DFT results

[PBEsol on HSE06 geometries] MgO (Fm-3m, No. 225), magnesium vacancy adjacent to an aluminum dopant on a magnesium site, charge 0, spin 1/2, about Cs symmetry, nucleus: Mg with 6 O at 2.03 to 2.15 Å, 2.15 Å from the atom with the most spin, mean of 2 alike (remark: HSE06, which gave the structure, may spread the hole too far; its structure isn't quite that of the measured centre; the isotropic part lacks core polarization): isotropic ²⁵Mg hyperfine coupling a = 1.90 MHz, axial ²⁵Mg hyperfine coupling b (A∥ = a + 2b) = -0.11 MHz